Simulation summary

Crystal; Symmetry; System; Functional; Average volume per atom [Å3/atom]
orthorhombic Al6Rh3Ni; Amm2, No. 38; -; r²SCAN; 13.4
tetragonal InGa2Rh; I-4m2, No. 119; -; PBEsol; 16.3
LaY3Sc4Sb4; I4mm; -; r²SCAN; 26.5
wurtzite BeS; P63mc; -1% biaxial strain in the (0001) plane; AM05; 14.0
tetragonal RhCo4; I4/m, No. 87; -; SevenNet-l3i5 (machine-learned potential); 11.5
cubic GaRh2Li; Fm-3m, No. 225; -; GAM; 13.4
tetragonal InHfSc2C; P4/mmm, No. 123; -; HISS+SOC; 18.3
MgHfPtZn; F-43m; -; PET-OMat-S (machine-learned potential); 17.2
SnGe3O6; R3; at 0.5 GPa; rVV10; 14.5
trigonal SnGa2Cu2; P-3m1, No. 164; -; r²SCAN; 17.4
tetragonal AlZn3La; I4mm, No. 107; -; PET-OMat-S (machine-learned potential); 20.1
cubic Zn2AgSc; Fm-3m, No. 225; -; r²SCAN-L; 16.6
orthorhombic InAl2Co6Zr3; Immm, No. 71; -; PBEsol; 13.9
orthorhombic MgLiFrTeSe; C222_1, No. 20; -; PET-MAD-S 1.6+D3(BJ) (machine-learned potential); 31.3
tetragonal Ni2CoFe; P4/mmm, No. 123; -; HSE06; 11.3
SrSbBiO6; P312; +3% uniaxial strain along [11-20]; PET-OMat-S (machine-learned potential); 16.1